Calculated properties

glassy SiO_x at x = 1.75 (Si₄₀O₇₀ structural model), reaction Si-Si + HCl → Si-Cl + H-Si of one molecule with one Si-Si bond, at one 2.35 Å bond picked for a low transition state, with the attacked Si bonded to 3 O and 1 Si, and the leaving Si to 3 O and 1 Si at angles of 102°, 103° and 132° to the bond, in the product by r2SCAN+rVV10 (remark: the glass is a bond-switching model) -> Si···Si separation between the attacked centre and the departing atom 3.97 angstrom, Si–Cl_mol distance at the attacked Si 2.07 angstrom, separation between the incoming molecule's Cl and the transferred H 4.73 angstrom, Si(leaving)–H(transferred) distance 1.46 angstrom